caustic potash (KOH) (space group #14); DFT (r2SCAN); ρ_calc: 2.29 g/cm3; energy above the lowest-energy combination of other phases: -184 meV/atom; cohesive energy per atom: 3.45 eV atom⁻¹ [lab value: KOH (P21/m): density 2.06 g/cm³ (298 K), cohesive energy 980.82 kJ/mol (enthalpy of atomisation at 298.15 K)]
Sr4Ca3Nb8O24 (space group Pm); DFT (r2SCAN); ρ_calc: 5.27 g/cm3; energy above the lowest-energy combination of other phases: 41 meV/atom; cohesive energy per atom: 6.50 eV atom⁻¹; DOS(EF): 0.25 per eV per atom
Ti(SCN)2Cl2 (space group #14); r2SCAN+D4; ρ_calc: 2.13 g/cm3; energy above the lowest-energy combination of other phases: 202 meV/atom
HoBi2RhO6 (space group R3); DFT (r2SCAN); ρ_calc: 9.24 g/cm3; energy above the lowest-energy combination of other phases: 100 meV/atom
intermetallic YbGa2Al2 (space group #139); DFT (r2SCAN); ρ_calc: 6.40 g/cm3; energy above the lowest-energy combination of other phases: -34 meV/atom; cohesive energy per atom: 3.41 eV atom⁻¹
K2NiCl6 (space group Fm-3m); r2SCAN+rVV10; ρ_calc: 2.75 g/cm3; energy above the lowest-energy combination of other phases: -29 meV/atom; cohesive energy per atom: 3.10 eV atom⁻¹
ThCoIr2Si2 (space group Cmmm); DFT (r2SCAN); ρ_calc: 12.91 g/cm3; energy above the lowest-energy combination of other phases: 79 meV/atom; cohesive energy per atom: 6.60 eV atom⁻¹; DOS(EF): 0.36 per eV per atom
tantalum nickel hydride Ta2NiH2 (space group #108), spin-unpolarized; DFT (r2SCAN); ρ_calc: 13.97 g/cm3; cohesive energy per atom: 5.29 eV atom⁻¹; DOS(EF): 0.59 per eV per atom
NaYSe2 (space group R-3m); r2SCAN+rVV10; ρ_calc: 4.45 g/cm3; energy above the lowest-energy combination of other phases: -155 meV/atom; cohesive energy per atom: 4.71 eV atom⁻¹
barium magnesium germanide BaMgGe (space group #129); r2SCAN+rVV10; ρ_calc: 4.58 g/cm3; cohesive energy per atom: 3.36 eV atom⁻¹; DOS(EF): 0.079 per eV per atom [lab value: density 4.56 g/cm³ (anti-PbFCl type, from cell volume, X-ray)]
intermetallic SrMg2Pd (space group #63); DFT (r2SCAN); ρ_calc: 3.97 g/cm3; energy above the lowest-energy combination of other phases: -16 meV/atom; cohesive energy per atom: 2.77 eV atom⁻¹; DOS(EF): 0.60 per eV per atom
intermetallic LiPt3BeZn (space group #99); DFT (r2SCAN); ρ_calc: 14.67 g/cm3; energy above the lowest-energy combination of other phases: 47 meV/atom; cohesive energy per atom: 4.63 eV atom⁻¹; DOS(EF): 0.129 per eV per atom
intermetallic LiPt2Cd (space group #123); DFT (r2SCAN); ρ_calc: 14.21 g/cm3; cohesive energy per atom: 3.93 eV atom⁻¹; DOS(EF): 0.29 per eV per atom
intermetallic Sr2Pd2Ag (space group #71); DFT (r2SCAN); ρ_calc: 6.75 g/cm3; energy above the lowest-energy combination of other phases: -21 meV/atom; cohesive energy per atom: 3.48 eV atom⁻¹; DOS(EF): 0.30 per eV per atom
intermetallic Mg2PdIn2 (space group #99); r2SCAN+rVV10; ρ_calc: 6.32 g/cm3; cohesive energy per atom: 3.01 eV atom⁻¹; DOS(EF): 0.345 per eV per atom
germanium disulphide (GeS2) (space group #72); r2SCAN+rVV10; ρ_calc: 2.94 g/cm3; energy above the lowest-energy combination of other phases: 39 meV/atom; cohesive energy per atom: 3.77 eV atom⁻¹ [lab value: GeS2 (orthorhombic, Fdd2): density 2.94 g/cm³ (287 K); GeS2 (phase not stated): cohesive energy 3.63 eV per atom (heats of formation)]
magnesium cadmium chloride Mg2CdCl6 (space group #162); r2SCAN+rVV10; ρ_calc: 2.99 g/cm3; energy above the lowest-energy combination of other phases: 8 meV/atom; cohesive energy per atom: 3.38 eV atom⁻¹
CaTi2N3 (space group Immm); DFT (r2SCAN); ρ_calc: 4.16 g/cm3; energy above the lowest-energy combination of other phases: 28 meV/atom; cohesive energy per atom: 6.01 eV atom⁻¹; DOS(EF): 0.42 per eV per atom
intermetallic Eu3ErGa2 (space group #26); DFT (r2SCAN); ρ_calc: 7.32 g/cm3; energy above the lowest-energy combination of other phases: 25 meV/atom; DOS(EF): 1.33 per eV per atom
half-Heusler MgPdSb; DFT-PBE; ρ_calc: 6.54 g/cm3; energy above the lowest-energy combination of other phases: -111 meV/atom; cohesive energy per atom: 3.25 eV atom⁻¹; DOS(EF): 0.43 per eV per atom
KSi2BO6 (space group #88); r2SCAN+rVV10; ρ_calc: 2.71 g/cm3; energy above the lowest-energy combination of other phases: 12 meV/atom; cohesive energy per atom: 6.27 eV atom⁻¹
aluminium triiodide (AlI3) (space group #14); r2SCAN+rVV10; ρ_calc: 4.10 g/cm3; energy above the lowest-energy combination of other phases: -202 meV/atom; cohesive energy per atom: 2.74 eV atom⁻¹ [lab value: density 3.95 g/cm³, cohesive energy 2.46 eV per atom (heats of formation)]
LiRh6BP3 (space group #187); DFT (r2SCAN); ρ_calc: 8.46 g/cm3; cohesive energy per atom: 5.27 eV atom⁻¹; DOS(EF): 0.37 per eV per atom
AgBSe2 (space group #122); r2SCAN+rVV10; ρ_calc: 6.09 g/cm3; energy above the lowest-energy combination of other phases: 45 meV/atom; cohesive energy per atom: 3.85 eV atom⁻¹
BiMnTe2I (space group #160); r2SCAN+rVV10; ρ_calc: 6.55 g/cm3; energy above the lowest-energy combination of other phases: 18 meV/atom; cohesive energy per atom: 2.96 eV atom⁻¹
thallium tantalum selenide TlTaSe2 (space group #187); DFT (r2SCAN); ρ_calc: 9.73 g/cm3; energy above the lowest-energy combination of other phases: -2 meV/atom; cohesive energy per atom: 4.55 eV atom⁻¹; DOS(EF): 0.40 per eV per atom
PI3 (space group P31m); rev-vdW-DF2; ρ_calc: 3.90 g/cm3 [lab value: PI3 (hexagonal, P63): density 4.18 g/cm³ (X-ray density)]
CdI2-type cobalt ditelluride; DFT-PBEsol; ρ_calc: 8.05 g/cm3; DOS(EF): 0.48 per eV per atom [lab value: CoTe2 (marcasite, Pnnm): density 8 g/cm³ (from X-ray cell)]
zirconium aluminum boride ZrAl2B4 (space group #71); DFT-PBEsol; ρ_calc: 4.48 g/cm3; DOS(EF): 0.23 per eV per atom
intermetallic LaAgPb (space group #216); DFT (r2SCAN); ρ_calc: 8.60 g/cm3; cohesive energy per atom: 3.78 eV atom⁻¹; DOS(EF): 0.082 per eV per atom
potassium thallium tantalum sulfide K2TlTaS4 (space group #36); r2SCAN+rVV10; ρ_calc: 4.34 g/cm3; energy above the lowest-energy combination of other phases: 11 meV/atom; cohesive energy per atom: 4.35 eV atom⁻¹
intermetallic TiCo2Rh (space group #123), spin-unpolarized; DFT (r2SCAN); ρ_calc: 9.21 g/cm3; cohesive energy per atom: 5.14 eV atom⁻¹; DOS(EF): 0.975 per eV per atom